Formula, System, Functional, Remark, Result
polar o-HfO2 co-doped on the cation sublattice with La (6.25%) and Nb (6.25%), "zero stress, single Hf28La2Nb2O64 SQS, homogeneous polarization switching via the tetragonal phase", GGA-PBEsol, not checked against measurements; the tetragonal structure is distorted, "polarisation switching barrier 50.8 meV per formula unit; energy of the switched state relative to the initial state, with the dopant sites unchanged -5.4 meV per formula unit; ferroelectric polarization Ps along c, half of the total reversal 2P_s 52.3 μC cm⁻²"
CH2CC(ads) → CHCC(ads) + H(ads) on Si-terminated NbSi2(10-12), -, optB88-vdW//rev-vdW-DF2, not checked against measurements; the surface itself rearranges, ΔE of reaction with adsorbates at infinite separation -0.20 eV
amorphous SiO2 with 4.1 OH per nm², "reaction O-H* + Mo(PhEt)2 → O-Mo(PhEt)(PhEt·H)* (Mo(PhEt)2 = bis(ethylbenzene)molybdenum) at a full inhibitor layer of acetic acid (bound by AcOH + OH* → C2H3O2* + H2O; 3.4 per nm²), less one molecule per cell,, 1.45 nm² cell", r²SCAN+rVV10, an unconfirmed saddle; one patch of a glass that a learned potential made; the slab has a lower form, Bader charge on the reacting O atom in the transition state -1.51 e; Bader charge on the reacting H atom in the transition state 0.40 e; Bader charge on the reacting Mo atom in the transition state 1.40 e; Bader charge on the reacting C atom in the transition state -0.22 e
gaseous CF2Cl, name: chlorodifluoromethyl radical, binary-encounter-Bethe (BEB) theory on Hartree-Fock orbitals with an ωB97M-V threshold, -, peak electron-impact total ionization cross section (TICS) 6.18 Å²
clean CoSi2(111) with the surface stacking sequence Si/Co/Si, "surface Co atom (bonded to H and 7 Si; 0.5 Å below the adsorbate-free surface's top heavy atom) beside reacted HI (split into I (on Co and Si) and H (on Co)), surface concentration Γ = 0.91 nm⁻²", RPBE ΔSCF on r²SCAN+rVV10 geometries, "its lab check passed, but had no case like this; its calibration, in a metal, may not carry over; other products may be lower", binding energy Eb of the cobalt 2p3/2 level with respect to the Fermi energy after calibration to one experimental line 778.56 eV
clean Rh(111) surface, "N atom (in C6H18HfN3; bonded to 2 C and Hf) of the adsorbed product of the step Hf(NMe2)4 → Hf(NMe2)3* + NMe2*, surface concentration Γ = 1.01 nm⁻²", r²SCAN on r²SCAN+rVV10 geometries, the product may have lower forms, ground-state q_Bader(N) -1.31 e
"a single Cu adatom on TiN(111), with a full layer of O in the places of the next N", unreacted with the surface, RPBE, the same calculation in r2SCAN+rVV10 missed its lab check; an idealized termination, Eb = E_slab + E_atom − E_slab+atom 1.08 eV
the reaction cyclo[C(CH3)CH2CH2CH2CH]* → cyclo[C(CH3)CH2CH2CHCH]* + H* on Pt(111), -, r²SCAN+rVV10//rev-vdW-DF2, not checked against measurements, ΔE of reaction with adsorbates at infinite separation -0.38 eV